ωB97M-V/C-PCM//B3LYP-D4 run on the aqueous cleavage of the In-P bond of In(OH)2(H2O)-PH2 (a cluster model of InP) by OH⁻, 4 further explicit waters, etchant at 1 mol/L, hydrolysis (remark: this method missed its lab check; the change with temperature is unreliable; the metal has fewer neighbors than in many solids, so may react far more easily than its film; the metal may hold too few waters; ωB97M-V's barriers on metals are below measured ones) finished: log10 of the Eyring rate per bond in s⁻¹ (80 °C, 1 mol/L of etchant) = -2.3
r²SCAN-D4/SMD//B3LYP-D4 run on Si–H bond of the cluster SiH₂(NH₂)–H (hydrogen-rich nitride/polysilazane model) oxidized by aqueous H₂O₂, 3 further explicit waters, etchant at 1 mol/L, multistep oxidation (remark: this method missed its lab check; the change with temperature is unreliable; probably overstates the barrier, as another protonated group would leave first) finished: log10 of the Eyring rate per bond in s⁻¹ (80 °C, 1 mol/L of etchant) = 1.8
PBE0-D3(BJ)/SMD//B3LYP-D4 run on aqueous cleavage of the Ti-O bond of TiF₃-OSi(OH)₃ (a cluster model of a silicate of Ti) by water, 3 further explicit waters, in pure water, hydrolysis (remark: this method missed its lab check; the change with temperature is unreliable; rough, as its top isn't a saddle; the metal has fewer neighbors than in many solids, so may react far more easily than its film; the metal may hold too few waters; ωB97M-V's barriers on metals are below measured ones; forms with a further bridge, which can be much lower, were left out) finished: log10 of the Eyring rate per bond in s⁻¹ (80 °C, in pure water) = 7.6, log10 of the Eyring rate per bond in s⁻¹ (160 °C, in pure water) = 8.7
r²SCAN-D4/SMD//B3LYP-D4 run on Si-O bond breaking by acid hydrolysis (H₃O⁺, aqueous) in the Si(OSiH₃)F₂-OSiH₃ cluster model of SiO₂, 2 further explicit waters, etchant at 1 mol/L, associative path (remark: this method missed its lab check; the change with temperature is unreliable; a lower path may exist; probably too high, as the hydronium must stay beside the bond) finished: log10 of the Eyring rate per bond in s⁻¹ (80 °C, 1 mol/L of etchant) = -0.9, log10 of the Eyring rate per bond in s⁻¹ (160 °C, 1 mol/L of etchant) = 0.0
ωB97M-V/C-PCM//B3LYP-D4 run on aqueous Cd(OH)(H₂O)₂-SH + HF reaction (Cd–S cleavage, CdS cluster model), 3 further explicit waters, etchant at 1 mol/L, a path on which the metal first binds the new group (remark: this method missed its lab check; the change with temperature is unreliable; the metal has fewer neighbors than in many solids, so may react far more easily than its film; the metal may hold too few waters; ωB97M-V's barriers on metals are below measured ones) finished: log10 of the Eyring rate per bond in s⁻¹ (80 °C, 1 mol/L of etchant) = 2.3
ωB97M-V/C-PCM//B3LYP-D4 run on bond-cleaving attack of F⁻ in water on the Ta–N bond of TaO(OH)₂-NHTaO(OH)₂ (a model cluster for an oxidized Ta nitride surface), 3 further explicit waters, etchant at 1 mol/L, a path on which the metal first binds the new group (remark: this method missed its lab check; the change with temperature is unreliable; the metal has fewer neighbors than in many solids, so may react far more easily than its film; the metal may hold too few waters; ωB97M-V's barriers on metals are below measured ones; forms with a further bridge, which can be much lower, were left out) finished: log10 of the Eyring rate per bond in s⁻¹ (80 °C, 1 mol/L of etchant) = 6.5
PBE0-D3(BJ)/SMD//B3LYP-D4 run on aqueous hydrolysis of the Si-O bond of Si(NH₂)₂(OH)-OSiH₃ (SiON cluster model) assisted by NH₃, 3 further explicit waters, etchant at 1 mol/L, associative path (remark: this method missed its lab check; the change with temperature is unreliable; probably overstates the barrier, as another protonated group would leave first) finished: log10 of the Eyring rate per bond in s⁻¹ (80 °C, 1 mol/L of etchant) = 1.3
LC-ωPBE-D3(BJ)/SMD//B3LYP-D4 run on aqueous Zn(OH)(H₂O)₂-SeH + HF reaction (Zn–Se cleavage, ZnSe cluster model), 3 further explicit waters, etchant at 1 mol/L, a path on which the metal first binds the new group (remark: this method missed its lab check; the change with temperature is unreliable; the metal has fewer neighbors than in many solids, so may react far more easily than its film; the metal may hold too few waters; ωB97M-V's barriers on metals are below measured ones) finished: log10 of the Eyring rate per bond in s⁻¹ (80 °C, 1 mol/L of etchant) = 3.7
LC-ωPBE-D3(BJ)/SMD//B3LYP-D4 run on the aqueous cleavage of the Ti-N bond of Ti(OH)3-NHTi(OH)3 (a cluster model of the oxidised surface of a nitride of Ti) by H2SO4, 3 further explicit waters, etchant at 1 mol/L, its parts already together, a path on which the metal first binds the new group (remark: this method missed its lab check; the change with temperature is unreliable; the metal has fewer neighbors than in many solids, so may react far more easily than its film; the metal may hold too few waters; ωB97M-V's barriers on metals are below measured ones; forms with a further bridge, which can be much lower, were left out) finished: log10 of the Eyring rate per bond in s⁻¹ (80 °C, 1 mol/L of preassociated etchant) = 7.5, log10 of the Eyring rate per bond in s⁻¹ (160 °C, 1 mol/L of preassociated etchant) = 8.7
PBE0-D3(BJ)/SMD//B3LYP-D4 run on Si–As bond cleavage in SiF₃–AsH₂ (cluster model of As-doped Si) by aqueous OH⁻, 3 further explicit waters, etchant at 1 mol/L, associative path (remark: this method missed its lab check; the change with temperature is unreliable) finished: log10 of the Eyring rate per bond in s⁻¹ (80 °C, 1 mol/L of etchant) = 5.3
ωB97M-V/C-PCM//B3LYP-D4 run on the aqueous cleavage of the Ti-O bond of Ti(OH)3-OTi(OH)3 (a cluster model of TiO2) by H2O2 (keeping its O-O bond), 3 further explicit waters, etchant at 1 mol/L, a path on which the metal first binds the new group (remark: this method missed its lab check; the change with temperature is unreliable; the metal has fewer neighbors than in many solids, so may react far more easily than its film; the metal may hold too few waters; ωB97M-V's barriers on metals are below measured ones; forms with a further bridge, which can be much lower, were left out) finished: log10 of the Eyring rate per bond in s⁻¹ (80 °C, 1 mol/L of etchant) = 5.8
DLPNO-CCSD(T)/CBS//B3LYP-D4 plus ωB97M-V/SMD solvation run on Si-Si bond cleavage in SiF₃-SiH₂OH (a cluster model of silicon) by OH⁻ in aqueous solution, 3 further explicit waters, etchant at 1 mol/L, associative path (remark: this method missed its lab check; the change with temperature is unreliable) finished: log10 of the Eyring rate per bond in s⁻¹ (80 °C, 1 mol/L of etchant) = -3.5